First-principles data

| Crystal | Space group | Method | Mean net atomic charge of Ni from Bader analysis [e] | Mean net atomic charge of Al from Bader analysis [e] |
|---|---|---|---|---|
| Al6Ni5 | Immm, orthorhombic | r2SCAN | -2.14 | 1.78 |